Computed values

Calculations on a Ga atom (bonded to 5 O at 1.88 to 2.03 Å) in amorphous ternary oxide containing indium and gallium in a mole ratio of 3 to 1 (no defects, quench #7) with r2SCAN with semicore states (remark: such values missed their lab check; a learned potential made the glass) yield a NQCC C_Q for Ga-71 of -21.5 MHz.

Calculations on the reaction SiHCl3* → SiHCl2* + Cl* on Si-terminated NiSi2(111) precovered with 7.8 CO per nm² (1.15 nm² cell) with harmonic transition-state theory on r2SCAN+rVV10//rev-vdW-DF2 (remark: the same calculation in rev-vdW-DF2 missed its lab check on clean surfaces' barriers; the layer has a lower arrangement that the search missed; the surface itself rearranges; counts from the reactant's rearranged layer; the top may be too high, as its layer is in a higher form than the reactant's; the layer is metastable; the barrier may be too low, as DFT didn't follow the whole path) yield a log10 of the reactive sticking probability at 300 °C, assuming no blocking by the layer of -17.2.

Calculations on a Ga atom (bonded to 5 O; 3.92 Å from the defect) at an O vacancy (charge 0; the missing O was bonded to 1 In and 2 Ga; nearest metals In at 1.4 Å, Ga at 1.5 Å, Ga at 2.5 Å, In at 3.4 Å and Ga at 3.6 Å) in amorphous ternary oxide containing indium and gallium in a mole ratio of 1 to 5 with HSE06 on r2SCAN geometries (remark: such values missed their lab check; a learned potential made the glass) yield a NQCC C_Q for Ga-71 of 14.2 MHz.

With LC-ωPBE-D3(BJ)/SMD//B3LYP-D4, we obtain for the aqueous cleavage of the Si-C bond of Si(OSiH3)(OH)2-CH3 (a cluster model of a low-k organosilicate) by F⁻ with NH4⁺ (3 further explicit waters, etchant at 1 mol/L, its parts already together, associative path) (remark: this method missed its lab check; the change with temperature is unreliable) a log10 of the pseudo-first-order Eyring rate constant per bond in s⁻¹ at 80 °C and 1 mol/L preassociated etchant of -14.9.

Calculations on an O atom (bonded to 1 In and 2 Ga at 1.82 to 2.16 Å) in amorphous In-Ga-Zn oxide (In:Ga:Zn = 1:4:1) (defect-free, quenched sample 7) with r2SCAN with semicore states (remark: such values missed their lab check; a learned potential made the glass) yield a ¹⁷O quadrupole coupling C_Q (eQV_zz/h) of 4.96 MHz.

Calculations on Ni48Al12O40 in the amorphous state (melt-quenched, ferromagnetic initial moments, static lattice, two-current model) with r2SCAN + Kubo-Greenwood on PBEsol geometries (remark: the same calculation in PBEsol missed its lab check on glasses; the cells have too few levels near the Fermi level for a sure extrapolation; spin mixing could raise it; the true value may be far higher, owing to localization; functionals differ widely on it; its elements have begun to separate, so it may depend on the cell's size; this functional tends to overestimate metals' moments; a learned potential made the glass) yield a residual electrical resistivity of 846 micro-ohm cm.

With r2SCAN+rVV10, we obtain for Mg and Si co-doped wurtzite AlN (8.33% and 8.33% of cation sites, respectively) ((0001) film, -1% biaxial strain, Al40Mg4Si4N48 SQS cell, homogeneous polarization switching via the h-BN-like structure) (remark: not checked against measurements) a barrier height for polarization switching of 498.9 meV per formula unit, a relative energy of the reversed state (initial state = 0, dopants not redistributed) of 2.1 meV per formula unit and a half of the polarisation reversal 2P_s along the c-axis of 140.0 μC/cm².

With r2SCAN+rVV10, we obtain for the band of the Mo-Cl stretch of Cl bonded to Mo (one mode per cell) at the reacting site after the step O-H* + O-MoCl4* → (O)2MoCl3* + HCl (earlier: MoCl5 binds at O-H and loses Cl as HCl) on amorphous SiO2 surface with 4.1 OH groups per nm² (simulation cell of 1.5 nm²) (remark: such values missed their lab check in r2SCAN+rVV10; one small patch, and a learned potential made the glass; the product may have lower forms; less sure, as it couples to atoms that were held) a harmonic wavenumber of 420 1/cm and a harmonic frequency ω of the deuterated analog (D for H) of 419 1/cm.